NbSn2Te2S2Se2 (Cm, No. 8) by DFT (r2SCAN) (remark: doubtful: it includes the strain energy of another functional's geometry) -> energy of mixing from NbSn2S4Se2 and NbSn2Te4Se2 in the C2/m structure -3.615 meV/atom